DFT results

Q: What does WC give for Rb2PdH4 (P42/mnm) (remark: doubtful: it includes the strain energy of another functional's geometry)?
A: The enthalpy of formation is -0.3 eV per atom.

Q: What does MACE-MPA-0 (machine-learned potential) give for Co2Pt3 (I4/mmm)?
A: The enthalpy of formation is -0.1 eV per atom.

Task: estimate the SCAN+rVV10 result for ordered Al0.125In0.625Ga0.25Te0.25Se0.75 (Pm) (remark: doubtful: it includes the strain energy of another functional's geometry).
Answer: enthalpy of formation -0.5 eV per atom

Q: What does SevenNet-l3i5+D3(BJ) (machine-learned potential) give for a sheet of Sc2CF2 (R-3m) (1 layer)?
A: The enthalpy of formation is -2.4 eV per atom.